diamond cubic Si in Fd-3m, Al on Si's site next to interstitial Cr, charge 0, spin 5/2, about C3v symmetry, nucleus: Cr with 9 Si at 2.50 to 2.77 Å and 1 Al at 2.51 Å, part of the defect and with the most spin
functional: r2SCAN on HSE06 geometries
remark: transition-metal guests' couplings missed their lab check; the orbital term is left out, and may be large; in a test radical the isotropic part was over 25% off the all-electron value
⁵³Cr isotropic HFCC a_iso: 7.63 MHz
anisotropic hyperfine constant b of ⁵³Cr (A∥ = a + 2b): 0.05 MHz